First-principles data

## alpha-Al2O3 (R-3c, #167), hydrogen–calcium complex (H_i–Ca_Al), charge +1, spin 1/2, about C1 symmetry, nucleus: Al with 6 O at 1.79 to 2.03 Å, 2.01 Å from the atom with the most spin
PBEsol on HSE06 geometries results
²⁷Al nuclear quadrupole coupling constant (NQCC): 4.91 MHz
spin-up minus spin-down electron count in the atom's Voronoi cell: -0.005 electrons

## beta-Ga2O3, selenium substituting for oxygen (Se_O), uncharged defect, 3-coordinated O site shared by two Ga octahedra
HSE06 (partly with r²SCAN force constants) + T-matrix results
remark: not checked against measurements
minimum resonant phonon-scattering frequency, sharp or broad, from the phase shifts δ(ω): 3.4 THz